Simulation summary

## orthorhombic Ti2CN [#59], (010)-oriented surface, 4.2 Å thick film
SevenNet-0 (machine-learned potential) results
surface energy γ: 1.57 J m⁻²

## tetragonal Ba2HfO4 [#139], neutral vacancy on the oxygen sublattice (next to 2 Hf), 35-atom host supercell, chemical potentials taken from the elemental phases
DFT-PBEsol results
formation energy E_f: 6.65 eV

## tetragonal MoCrAl [#107], neutral carbon interstitial, 27-site supercell
DFT-PBE results
remark: doubtful
DOS within ~0.4 eV of E_F: 0.688 states/eV per atom

## rock salt zirconium mononitride, substitutional hafnium on the zirconium site, 1 out of 16
DFT-PBEsol results
a-axis length: 4.550 Å
avg. dopant–NN distance (6 neighbors): 2.243 Å
relative change in volume per atom: -0.181 %

## trigonal Mn9Ag2IrN3 [#164]
DFT (LDA) results
remark: doubtful: it includes the strain energy of another functional's geometry
ΔH_f: -0.11 eV atom⁻¹

## monoclinic Mg6SbAs3 [#8]
PET-MAD-S 1.6 (machine-learned potential) results
cell volume per atom: 22.6 Å³ per atom

## Ti2NbWCo8 [Pmm2]
DFT-PBEsol results
a-axis length: 4.642 Å
unit-cell parameter b: 4.642 Å
lattice parameter c: 6.571 Å

## orthorhombic WGeSi [#65], (010)-oriented surface, 8.1 Å thick film
DFT-PBE results
average nearest-neighbour interatomic distance: 2.569 Å
slab thickness between the outermost nuclei: 7.280 Å
minimum interatomic distance: 2.439 Å